Calculated properties

RbKH2In2B2P4O18 (No. 1) by PBEsol+D3(BJ) -> ΔE_mix vs. P-1 KHInBP2O9 and P-1 RbHInBP2O9 0.786 meV/atom